## triclinic Nb₃S₅ (P1, No. 1)
r2SCAN meta-GGA results
C24: 13.0 GPa
C25: -1.1 GPa
C26: -2.7 GPa
C34: 24.3 GPa
C35: 4.0 GPa
C36: -2.3 GPa

## orthorhombic Y₂Rh₂Zn (Immm, No. 71)
r2SCAN meta-GGA results
C44: 19.2 GPa
C55: 35.3 GPa
C66: 41.2 GPa

## monoclinic Ni₇Si₃ (C2/m, No. 12)
r2SCAN meta-GGA results
C46: 8.3 GPa

## NbO2I (Pnma)
r2SCAN+rVV10 results
C44: 35.4 GPa
C55: 13.5 GPa
C66: 17.2 GPa